We ran ωB97M-V//r2SCAN+rVV10 on the reaction [C2H5O]* + Hf(NEtMe)4 → NEtMe* + [C2H5O]Hf(NEtMe)3 (Hf(NEtMe)4 = tetrakis(ethylmethylamido)hafnium) at a full inhibitor layer of ethanol (bound by EtOH + OH* → C2H5O* + H2O; 5.9 per nm²), less one molecule per cell, on a-HfO<sub>2</sub> with an OH site density of 6.7 sites/nm² (1.19 nm² periodic slab model) (remark: not checked against measurements; from a constrained structure, not a true saddle; one patch of a glass that a learned potential made) and found that its transition-state energy (relative to the separated reactants) is 0.79 eV. We ran optB88-vdW//r2SCAN+rVV10 on the reaction MoCl5 → MoCl4* + Cl* at a full inhibitor layer of butanethiol (bound by BuSH → C4H9S* + ½ H2; 6.1 per nm²) on bare W(110) surface (1.48 nm² periodic slab model) (remark: not checked against measurements; the inhibitors move aside, over an unknown barrier; the top may be a constrained point on the way into the layer) and found that its transition-state energy (relative to the separated reactants) is 2.25 eV and its shift of the transition-state energy by the inhibitor (inhibited less uninhibited surface, each at its best site) is 8.24 eV. When the reaction TaCl5 → TaCl4* + Cl* at a full inhibitor layer of (dimethylamino)trimethylsilane (bound by SiMe3(NMe2) → SiC5H14N* + ½ H2; 1.9 per nm²), less one molecule per cell, on bare Ru(0001) surface (1.57 nm² periodic slab model) is calculated with rev-vdW-DF2//r2SCAN+rVV10 (remark: not checked against measurements; an unconfirmed saddle), the transition-state energy (relative to the separated reactants) is -3.48 eV, the activation barrier (from the adsorbed state) is 0.22 eV and the shift of the transition-state energy by the inhibitor (inhibited less uninhibited surface, each at its best site) is -0.14 eV.